Computed values

amorphous SiO2 of ordinary density, built by bond switching, one CO2 molecule, at one cell's lowest site, centred 3.04 Å from the nearest atom of the undisturbed glass, closest contact C to O 3.04 Å, at rest by r²SCAN+rVV10 (remark: the glass is a bond-switching model) → harmonic vibrational frequency of the guest's 7th highest mode with the glass atoms frozen 60 cm^-1, harmonic vibrational frequency of the guest's 8th highest mode with the glass atoms frozen 40 cm^-1, harmonic vibrational frequency of the guest's 9th highest mode with the glass atoms frozen 30 cm^-1
organosilicate glass (SiCOH) with two methyl groups to three Si (modelled as Si27C18O45H54), one CO2 molecule, at one cell's lowest site, centred 2.65 Å from the nearest atom of the undisturbed glass, closest contact O to H 2.66 Å, at rest by r²SCAN+rVV10 (remark: the glass is a bond-switching model) → highest harmonic vibrational wavenumber of the guest in the rigid glass 2410 cm^-1, harmonic vibrational frequency of the guest's 2nd highest mode with the glass atoms frozen 1350 cm^-1, 3rd highest harmonic vibrational wavenumber of the guest in the rigid glass 640 cm^-1, harmonic vibrational frequency of the guest's 4th highest mode with the glass atoms frozen 630 cm^-1, harmonic vibrational frequency of the guest's 5th highest mode with the glass atoms frozen 160 cm^-1, harmonic vibrational frequency of the guest's 6th highest mode with the glass atoms frozen 100 cm^-1